First-principles data

Crystal  Space group  Case  Method  Lowest Γ-point phonon frequency excluding acoustic modes (imaginary reported as negative) [cm⁻¹]
rhombohedral RhKF6  R-3  at 5 GPa  PET-OMat-S (machine-learned potential)  97.84